Computed values

## SnHf2 (I4/mmm)
mBEEF results
D(E) averaged from about 0.2 eV below to about 0.2 eV above EF: 0.515 states/eV per atom
mean Fermi speed: 3.415 10⁵ m/s

## zinc-blende Si0.5Ge0.5 (F-43m), (110) in-plane biaxial strain of +2.4%
Tersoff (force field) results
E(ε) − E(0): 13.87 meV per atom
mean in-plane stress σ∥ (positive = tensile): 4.188 GPa

## Cd2Zn3Se5 (I-4m2)
r2SCAN results
mass density: 5.410 g/cm^3
average nearest-neighbor distance: 2.502 Å
cell length a: 4.117 Å
lattice constant c: 29.54 Å
average nearest-neighbor distance at the 4-coordinate Se site: 2.536 Å

## MnSr2SeO6 (I4/m)
r2SCAN+rVV10 results
remark: not the ground state; doubtful: the gap is so narrow that the bands may be crossed or inverted
calculated E_gap: 0.04 eV